First-principles data

InAlP2 (P-4m2) with Sn on 3.12% of the In sites (3.4×10²⁰ cm⁻³), ordered alloy, periodic array of neutral dopants, at the undoped r2SCAN lattice, no spin-orbit coupling; LAK on r2SCAN geometries (remark: not checked against measurements; its carriers are neither clearly free nor bound); calculated band centre of the majority-spin Sn s impurity band in the band gap above the VBM 2.22 eV; calculated majority-spin Sn s in-gap band minimum relative to the VBM 1.97 eV; calculated top of the majority-spin Sn s level in the gap above the valence band edge 2.34 eV; fractional occupation of the majority-spin Sn s level within the gap 78 %; Sn-projected weight of the majority-spin Sn s level within the bandgap 28 %